Crystal, Space group, System, measured, Theory, Result
rhombohedral CoIr2SeS3, "R-3m, no. 166", -, -, r2SCAN+rVV10, largest local moment 2.13 Bohr magnetons; saturation magnetization 0.00 T; energy advantage of parallel spin alignment over the best alternative arrangement -87 meV per magnetic atom
monoclinic Sc17CO6N10, "C2/m, no. 12", -, -, DFT (r2SCAN), volume 11.3 Å³ per atom
tetragonal LiInPb2, "P4/mmm, no. 123", -, -, DFT (r2SCAN), shear elastic modulus 12 GPa; modulus of elasticity 32 GPa
monoclinic Ag2PbO2, "C2/c, no. 15", temperature: 300, -, DFT (r2SCAN), "r2SCAN Boltzmann-transport lattice thermal conductivity κl along the best-conducting direction at 300 K 3.03 W/(m·K); directionally averaged lattice thermal conductivity κl at 300 K for a monoisotopic composition (Peierls–Boltzmann equation, r2SCAN) 2.36 W/(m·K); four-phonon scattering rate of heat-carrying phonons normalized to their total rate at 300 K (Boltzmann equation, r2SCAN functional) 19.2 %; phonon MFP at 50% of cumulative κL at 300 K from the Boltzmann transport equation with r2SCAN 12.6 nm; κph,a (300 K, r2SCAN BTE) 2.52 W/(m·K); κ_lat,b (300 K, BTE, r2SCAN) 1.73 W/(m·K)"
LiNbO3, R3, -, "LiNbO3 (R3c): electronic permittivity 4.5 (single crystal, at 1060 nm, square of refractive index at 1.06 um)", hybrid DFT (HSE06), high-frequency dielectric constant ε∞ 4.61; lowest zone-centre optical mode frequency 97 1/cm; wavenumber of the highest vibrational mode at the Brillouin zone center with TO–LO splitting 906 1/cm
rhombohedral TlSc2InTe3Se, "R3m, no. 160", -, -, "Meep, on r2SCAN", wire-grid PER at 365 nm 42.6 dB; wire-grid polarizer transmittance at 365 nm 61 %
orthorhombic Au5Si3, "Cmmm, no. 65", -, -, DFT (r2SCAN), root mean square Fermi velocity 6.58 10⁵ m/s; a-axis plasma energy ħω_p 4.28 eV; plasma energy along the b direction 1.70 eV; plasma frequency along the c axis 4.67 eV
PaC, Fm-3m, spin-orbit: if heavy, -, "the bands' velocities (r2SCAN, with PBEsol's spin-orbit correction)", "r²SCAN intraband plasma frequency with spin-orbit coupling correction, if any 5.43 eV"